Calculated properties

RPBE ΔSCF on r2SCAN+rVV10 geometries run on bare Ta(110), surface Ta atom (bonded to H and 10 Ta, and to Si of the adsorbate; 0.1 Å above the adsorbate-free surface's top heavy atom; Ta-Ta 2.75 to 3.60 Å, Ta-adsorbate Si 2.50 Å) beside reacted SiH3(NiPr2) (split into C6H14NSi (on Ta) and 3 × H (on Ta)), coverage 0.81 per nm² (remark: its lab check passed, but had no case like this; other products may be lower) finished: Ta 4f7/2 BE (vs. EF, one-point calibration to experiment) = 21.82 eV, XPS chemical shift of Ta 4f7/2 from the substrate component = 0.26 eV
PBEsol ΔSCF on r2SCAN+rVV10 geometries run on clean, distorted cubic TaN(100) surface, surface Ta atom (bonded to 5 N and H, and to C of the adsorbate; 0.7 Å below the adsorbate-free surface's top heavy atom; one of 2 alike) beside intact adsorbed InMe3, θ = 0.65 nm⁻² (remark: its lab check passed, but had no case like this; the thin slab distorts; the surface is metastable, as it has a lower form; the slab is probably too thin, so it may be 0.4 eV off; its calibration, in a metal, may not carry over; at best metastable, as a reacted form is lower) finished: Ta 4f7/2 BE (vs. EF, one-point calibration to experiment) = 23.82 eV
PBEsol ΔSCF on r2SCAN+rVV10 geometries run on clean monoclinic HfO₂(1̄11) surface, Ta atom (bonded to 5 N, and to O of the surface) of intact adsorbed Ta(NMe2)5, θ = 0.76 nm⁻² (remark: its lab check passed, but had no case like this; partly dissociated, with a bond stretched by over 18%; its calibration, in a metal, may not carry over; less sure for a transition metal in a compound) finished: Ta 4f7/2 binding energy (referenced to the vacuum level of the adsorbate-free surface, calibrated to one measured line) = 29.86 eV